{"compound": "Al₄Sb₃As", "space_group": "P4̄3m, #215", "system": "carbon at an interstitial site (Cᵢ), chemically ordered alloy", "method": "hybrid DFT (HSE06)", "distance between C and its nearest neighbor Al in the +1 charge state [Å]": 1.95, "distance between C and its nearest neighbor Al in the 0 charge state [Å]": 1.92, "distance between C and its nearest neighbor Al in the -1 charge state [Å]": 1.98, "distance between C and its nearest neighbor Al in the -2 charge state [Å]": 1.94}